DFT results

Calculations on CaPt [Pm-3m, cubic] with PBEsol, harmonic yield a PBEsol frequency of the lowest zone-center optical mode (imaginary given as negative) of 175 cm-1, a GGA-PBEsol frequency of the top Gamma-point phonon excluding the LO shift of 175 cm-1, a PBEsol frequency of the softest cell-doubling mode (negative values denote imaginary modes) of 32 cm-1, a most negative phonon frequency (PBEsol, 0 if no imaginary modes) of 0 cm-1, a PBEsol highest phonon frequency ω_max of 259 cm-1 and an average phonon frequency (PBEsol) of 128 cm-1. Calculations on KSiHS [P21/m] with PBEsol, harmonic yield a PBEsol frequency of the lowest zone-center optical mode (imaginary given as negative) of 45 cm-1, a GGA-PBEsol frequency of the top Gamma-point phonon excluding the LO shift of 1966 cm-1, a PBEsol frequency of the softest cell-doubling mode (negative values denote imaginary modes) of 13 cm-1, a most negative phonon frequency (PBEsol, 0 if no imaginary modes) of 0 cm-1, a PBEsol highest phonon frequency ω_max of 1977 cm-1 and an average phonon frequency (PBEsol) of 423 cm-1. With PBEsol, harmonic, we obtain for La2LuScO6 [R3, rhombohedral] a PBEsol frequency of the lowest zone-center optical mode (imaginary given as negative) of 112 cm-1, a GGA-PBEsol frequency of the top Gamma-point phonon excluding the LO shift of 648 cm-1, a PBEsol frequency of the softest cell-doubling mode (negative values denote imaginary modes) of 60 cm-1, a most negative phonon frequency (PBEsol, 0 if no imaginary modes) of 0 cm-1, a PBEsol highest phonon frequency ω_max of 648 cm-1 and an average phonon frequency (PBEsol) of 289 cm-1.